{"compound": "Y(MeCp)3 adsorbed on bare Cu(111)", "system": "0.67 intact molecules per nm²", "method": "r2SCAN+rVV10", "shortest C_ads–Cu_surf bond distance [Å]": 2.40, "maximum adsorption-induced Y–C bond length change [Å]": 0.095, "largest C-C bond length change upon adsorption [Å]": 0.019}